{"compound": "VSi₂", "space_group": "#180", "system": "self-supporting film (orientation (0001), thickness 0.21 nm), 1 atom thick, at 300 K, current in the [112̄0] direction", "method": "PBEsol on rescaled r²SCAN geometries", "remark": "not checked against measurements", "width-normalised Sharvin conductance GSh/W [G₀/nm]": 3.35, "area-normalized ballistic conductance [×10¹⁵ S/m²]": 1.23, "ballistic conductance per area normalized to the bulk value": 2.86, "electrical conductivity normalized to the bulk value for the same constant relaxation time": 8.59, "G↑/(G↑ + G↓) in the ballistic limit (↑ = majority spin) [%]": 47}
{"compound": "TaN", "space_group": "P-6m2", "system": "free-standing 0.72 nm thick (0001) film, 5 atomic layers, both faces Ta-terminated, with 6.7 O atoms/nm² adsorbed in an ordered layer on the top face, 300 K, current along [11-20]", "method": "DFT-r2SCAN", "remark": "not checked against measurements; a slightly lower magnetic state may exist", "ballistic conductance per width G/W at -0.2 eV relative to the Fermi level [G₀/nm]": 8.53, "ballistic conductance per width G/W at -0.1 eV relative to the Fermi level [G₀/nm]": 8.54, "ballistic conductance per width G/W at +0.1 eV relative to the Fermi level [G₀/nm]": 6.61, "ballistic conductance per width G/W at +0.2 eV relative to the Fermi level [G₀/nm]": 5.57}
{"compound": "AlIr", "space_group": "#221", "system": "self-supporting film (orientation (110), thickness 2.33 nm), 11 monolayers, 300 K, transport along [001]", "method": "RPBE on rescaled r²SCAN geometries", "remark": "not checked against measurements", "ballistic conductance per width G/W at -0.2 eV relative to the Fermi level [G₀/nm]": 15.0, "ballistic conductance per width G/W at -0.1 eV relative to the Fermi level [G₀/nm]": 13.8, "ballistic conductance per width G/W at +0.1 eV relative to the Fermi level [G₀/nm]": 12.9, "ballistic conductance per width G/W at +0.2 eV relative to the Fermi level [G₀/nm]": 13.5}
{"compound": "W", "space_group": "#229", "system": "self-supporting film (orientation (100), thickness 0.63 nm), 4 monolayers, 300 K, transport along [011]", "method": "PBEsol on rescaled r²SCAN geometries", "remark": "not checked against measurements; functionals differ widely on its moments", "ballistic conductance per width G/W at -0.2 eV relative to the Fermi level [G₀/nm]": 9.36, "ballistic conductance per width G/W at -0.1 eV relative to the Fermi level [G₀/nm]": 8.74, "ballistic conductance per width G/W at +0.1 eV relative to the Fermi level [G₀/nm]": 7.65, "ballistic conductance per width G/W at +0.2 eV relative to the Fermi level [G₀/nm]": 7.25}
{"compound": "Rh", "space_group": "Fm-3m", "system": "free-standing 1.71 nm thick (100) film, 9 atomic layers, 300 K, current along [011]", "method": "PBEsol on rescaled r²SCAN geometries", "remark": "not checked against measurements", "ballistic conductance per width G/W at -0.2 eV relative to the Fermi level [G₀/nm]": 39.8, "ballistic conductance per width G/W at -0.1 eV relative to the Fermi level [G₀/nm]": 37.9, "ballistic conductance per width G/W at +0.1 eV relative to the Fermi level [G₀/nm]": 41.6, "ballistic conductance per width G/W at +0.2 eV relative to the Fermi level [G₀/nm]": 40.9}
{"compound": "Co", "space_group": "#225", "system": "self-supporting film (orientation (111), thickness 0.2 nm), 1 atom thick, at 300 K, current in the [101̄] direction", "method": "RPBE on rescaled PBEsol geometries", "remark": "not checked against measurements", "width-normalised Sharvin conductance GSh/W [G₀/nm]": 7.89, "area-normalized ballistic conductance [×10¹⁵ S/m²]": 2.98, "ballistic conductance per area normalized to the bulk value": 1.87, "electrical conductivity normalized to the bulk value for the same constant relaxation time": 2.02, "G↑/(G↑ + G↓) in the ballistic limit (↑ = majority spin) [%]": 22}
{"compound": "PtSi", "space_group": "#62", "system": "self-supporting film (orientation (100), thickness 1.12 nm), atomic layers: 16, termination: Si on Pt (both faces), unrelaxed first interlayer spacing: 0.96 Å, temperature: 300 K, current direction: [010]", "method": "RPBE on rescaled r²SCAN geometries", "remark": "not checked against measurements", "width-normalised Sharvin conductance GSh/W [G₀/nm]": 6.10, "area-normalized ballistic conductance [×10¹⁵ S/m²]": 0.416, "ballistic conductance per area normalized to the bulk value": 0.979, "electrical conductivity normalized to the bulk value for the same constant relaxation time": 0.907}
{"compound": "Ru", "space_group": "#194", "system": "self-supporting film (orientation (0001), thickness 1.07 nm), slab of 5 atomic layers, ordered O adlayer (7.9 atoms/nm²) on the top surface, 300 K, transport along [112̄0]", "method": "PBEsol on rescaled r²SCAN geometries", "remark": "not checked against measurements", "ballistic conductance per width G/W at -0.2 eV relative to the Fermi level [G₀/nm]": 16.9, "ballistic conductance per width G/W at -0.1 eV relative to the Fermi level [G₀/nm]": 16.6, "ballistic conductance per width G/W at +0.1 eV relative to the Fermi level [G₀/nm]": 18.8, "ballistic conductance per width G/W at +0.2 eV relative to the Fermi level [G₀/nm]": 19.1}
{"compound": "TaAs", "space_group": "I41md", "system": "free-standing 1.76 nm thick (001) film, 12 atomic layers, unlike faces with the top one Ta-terminated, 300 K, current along the more conductive in-plane <100> axis", "method": "DFT-r2SCAN", "remark": "not checked against measurements; magnetic here, unlike the bulk, perhaps spuriously", "width-normalised Sharvin conductance GSh/W [G₀/nm]": 5.52, "area-normalized ballistic conductance [×10¹⁵ S/m²]": 0.243, "ballistic conductance per area normalized to the bulk value": 5.96, "electrical conductivity normalized to the bulk value for the same constant relaxation time": 4.49, "G↑/(G↑ + G↓) in the ballistic limit (↑ = majority spin) [%]": 45}
{"compound": "MoSi₂", "space_group": "#139", "system": "self-supporting film (orientation (101), thickness 1.78 nm), atomic layers: 18, termination: Si on Mo (both faces), unrelaxed first interlayer spacing: 0.99 Å, temperature: 300 K, current direction: [11̄1̄]", "method": "DFT-r2SCAN", "remark": "not checked against measurements", "width-normalised Sharvin conductance GSh/W [G₀/nm]": 6.93, "area-normalized ballistic conductance [×10¹⁵ S/m²]": 0.302, "ballistic conductance per area normalized to the bulk value": 2.23, "electrical conductivity normalized to the bulk value for the same constant relaxation time": 1.26}
{"compound": "Cu", "space_group": "#225", "system": "self-supporting film (orientation (111), thickness 1.86 nm), slab of 9 atomic layers, ordered H adlayer (9 atoms/nm²) on the top surface, 300 K, transport along [12̄1]", "method": "DFT-r2SCAN", "remark": "not checked against measurements", "width-normalised Sharvin conductance GSh/W [G₀/nm]": 21.5, "area-normalized ballistic conductance [×10¹⁵ S/m²]": 0.898, "ballistic conductance per area normalized to the bulk value": 0.795, "electrical conductivity normalized to the bulk value for the same constant relaxation time": 0.592, "ballistic conductance normalized to the clean-film value in the same crystallographic direction": 0.815}
{"compound": "WC", "space_group": "#187", "system": "self-supporting film (orientation (0001), thickness 4.97 nm), 35 atomic layers, W-terminated on both sides, T = 300 K, transport along [11̄00]", "method": "PBEsol on rescaled r²SCAN geometries", "remark": "not checked against measurements", "ballistic conductance per width G/W at -0.2 eV relative to the Fermi level [G₀/nm]": 26.4, "ballistic conductance per width G/W at -0.1 eV relative to the Fermi level [G₀/nm]": 23.7, "ballistic conductance per width G/W at +0.1 eV relative to the Fermi level [G₀/nm]": 18.5, "ballistic conductance per width G/W at +0.2 eV relative to the Fermi level [G₀/nm]": 16.4}
{"compound": "RuSi", "space_group": "#221", "system": "self-supporting film (orientation (100), thickness 1.9 nm), 13 atomic layers, Si-terminated on both sides, T = 300 K, transport along [011]", "method": "PBEsol on rescaled r²SCAN geometries", "remark": "not checked against measurements", "ballistic conductance per width G/W at -0.2 eV relative to the Fermi level [G₀/nm]": 14.3, "ballistic conductance per width G/W at -0.1 eV relative to the Fermi level [G₀/nm]": 15.3, "ballistic conductance per width G/W at +0.1 eV relative to the Fermi level [G₀/nm]": 14.3, "ballistic conductance per width G/W at +0.2 eV relative to the Fermi level [G₀/nm]": 12.2}
{"compound": "Al3Sc", "space_group": "Pm-3m", "system": "free-standing 1.3 nm thick (110) film, 9 atomic layers, both faces Al-terminated, 300 K, current along [001]", "method": "DFT-r2SCAN", "remark": "not checked against measurements", "width-normalised Sharvin conductance GSh/W [G₀/nm]": 10.4, "area-normalized ballistic conductance [×10¹⁵ S/m²]": 0.621, "ballistic conductance per area normalized to the bulk value": 1.07, "electrical conductivity normalized to the bulk value for the same constant relaxation time": 0.799}
{"compound": "AlTi", "space_group": "#123", "system": "self-supporting film (orientation (001), thickness 1.02 nm), indices of the four-atom cell, 5 atomic layers, both faces Al-terminated, 300 K, current along [1-10]", "method": "DFT-r2SCAN", "remark": "not checked against measurements", "ballistic conductance per width G/W at -0.2 eV relative to the Fermi level [G₀/nm]": 10.3, "ballistic conductance per width G/W at -0.1 eV relative to the Fermi level [G₀/nm]": 10.3, "ballistic conductance per width G/W at +0.1 eV relative to the Fermi level [G₀/nm]": 6.37, "ballistic conductance per width G/W at +0.2 eV relative to the Fermi level [G₀/nm]": 4.81}
{"compound": "Ir", "space_group": "Fm-3m", "system": "free-standing 1.36 nm thick (110) film, 10 atomic layers, 300 K, current along [1-10]", "method": "DFT-r2SCAN", "remark": "not checked against measurements", "ballistic conductance per width G/W at -0.2 eV relative to the Fermi level [G₀/nm]": 25.9, "ballistic conductance per width G/W at -0.1 eV relative to the Fermi level [G₀/nm]": 26.9, "ballistic conductance per width G/W at +0.1 eV relative to the Fermi level [G₀/nm]": 26.6, "ballistic conductance per width G/W at +0.2 eV relative to the Fermi level [G₀/nm]": 28.3}